one F atom replacing one O atom in amorphous In-Ga-Zn oxide (In:Ga:Zn atomic ratio 1:1:2), mean over sites; hybrid DFT (HSE06) (remark: a learned potential made the glass; not checked against measurements; some of its traps are shallow in r2SCAN, and may ionise in a larger cell); (1+/1-) thermodynamic transition level below the conduction band edge -0.54 eV
one N atom replacing one O atom in amorphous In-Zn oxide (In:Zn atomic ratio 1:2), at an O site originally bonded to Zn at 1.96 Å, Zn at 2.03 Å, In at 2.06 Å, In at 2.46 Å; DFT (r2SCAN) (remark: a learned potential made the glass; not checked against measurements, and a related check on crystals missed; the RPA puts such levels lower in energy; one site in one model); (1+/1-) thermodynamic transition level below the conduction band edge 0.43 eV
one N atom replacing one O atom in amorphous In-Ga-Zn oxide (In:Ga:Zn atomic ratio 1:3:2), at an O site originally bonded to Ga at 1.84 Å, Zn at 1.89 Å, In at 2.16 Å; HISS (remark: a learned potential made the glass; not checked against measurements, and a related check on crystals missed; one site in one model; may include the glass's own relaxation); (1+/1-) thermodynamic transition level below the conduction band edge 1.55 eV; (1+/1-) thermodynamic transition level above the valence band edge 2.15 eV
one N atom replacing one O atom in amorphous In-Ga-Zn oxide (In:Ga:Zn atomic ratio 3:1:2), at an O site originally bonded to Ga at 1.88 Å, Zn at 1.98 Å, In at 2.11 Å, In at 2.27 Å; DD-PBE0 (remark: a learned potential made the glass; not checked against measurements, and a related check on crystals missed; one site in one model; may include the glass's own relaxation); (1+/1-) thermodynamic transition level below the conduction band edge 1.25 eV; (1+/1-) thermodynamic transition level above the valence band edge 1.69 eV
oxygen interstitial in a-InGaZnO<sub>4</sub>, at a site where it rests at charge 0 as a peroxide ion, with O bonded to Ga at 1.99 Å, Zn at 2.06 Å, In at 2.30 Å, and O bonded to Zn at 1.99 Å, Zn at 2.20 Å; hybrid DFT (HSE06) (remark: a learned potential made the glass; not checked against measurements, and a related check on crystals missed; a single hole may be bound too weakly; one site in one model); (0/1-) thermodynamic transition level below the conduction band edge 1.05 eV; (1-/2-) thermodynamic transition level below the conduction band edge 1.58 eV; (0/1-) thermodynamic transition level above the valence band edge 1.34 eV; (1-/2-) thermodynamic transition level above the valence band edge 0.80 eV
interstitial H in amorphous Ga-Zn oxide (Ga:Zn = 5:1), mean over sites; HSE06 (relaxed in HSE06) (remark: a learned potential made the glass; not checked against measurements; the RPA puts such levels lower in energy; some of its traps are shallow in r2SCAN, and may ionise in a larger cell); (1+/1-) thermodynamic transition level below the conduction band edge -0.16 eV; (+1/-1) charge transition level below the conduction band minimum, after any downhill hop in each charge state -0.15 eV
interstitial H in amorphous In-Ga-Zn-O with an In:Ga:Zn atomic ratio of 1:2:1, 171-atom sample no. 1; DD-PBE0 (remark: a learned potential made the glass; not checked against measurements); level depth E<sub>C</sub> − ε(+1/-1) with each charge at its own most stable site (charge -1 limited to the hydride form) -0.19 eV; CTL (+1/-1) depth from the CBM, most stable site at each charge -0.13 eV
one N atom replacing one O atom in amorphous In-Ga-Zn oxide (In:Ga:Zn atomic ratio 1:1:4), at an O site originally bonded to Ga at 1.83 Å, Zn at 1.98 Å, In at 2.05 Å; HSE06 (relaxed in HSE06) (remark: a learned potential made the glass; not checked against measurements, and a related check on crystals missed; the RPA puts such levels lower in energy; one site in one model); (1+/1-) thermodynamic transition level below the conduction band edge 0.55 eV
O interstitial in amorphous In-Ga-O (In:Ga = 1:1), at a site where it rests at charge 0 as a peroxide ion, with O bonded to Ga at 1.96 Å, Ga at 2.01 Å, and O bonded to Ga at 1.89 Å; HSE06 (relaxed in HSE06) (remark: a learned potential made the glass; not checked against measurements, and a related check on crystals missed; one site in one model); (0/1-) thermodynamic transition level below the conduction band edge 0.67 eV; (1-/2-) thermodynamic transition level below the conduction band edge 1.26 eV; (0/2-) thermodynamic transition level above the valence band edge 1.69 eV; (0/1-) thermodynamic transition level above the valence band edge 1.98 eV; (1-/2-) thermodynamic transition level above the valence band edge 1.39 eV
one F atom replacing one O atom in amorphous In-Ga oxide (In:Ga atomic ratio 1:5), at an O site originally bonded to Ga at 1.82 Å, Ga at 1.85 Å, In at 2.13 Å; DFT (r2SCAN) (remark: a learned potential made the glass; not checked against measurements; one site in one model; includes a lasting rearrangement of the glass); (1+/1-) thermodynamic transition level below the conduction band edge -0.66 eV
one F atom replacing one O atom in amorphous Ga-Zn oxide (Ga:Zn atomic ratio 1:2), at an O site originally bonded to Ga at 1.85 Å, Zn at 1.97 Å, Zn at 2.02 Å, Zn at 2.12 Å; DFT (r2SCAN) (remark: a learned potential made the glass; not checked against measurements; one site in one model); (1+/1-) thermodynamic transition level below the conduction band edge -0.45 eV
molecule of O<sub>2</sub> occupying an interstice of the amorphous In<sub>2</sub>O<sub>3</sub> network, at a site beside a void where it rests at charge 0 as a triplet O2 molecule, with O bonded to no metal, and O bonded to In at 2.54 Å; DFT (r2SCAN) (remark: a learned potential made the glass; not checked against measurements, and a related check on crystals missed; one site in one model; in a larger cell the conduction band may take its electrons); (0/2-) thermodynamic transition level below the conduction band edge -0.02 eV; (1-/2-) thermodynamic transition level below the conduction band edge -0.25 eV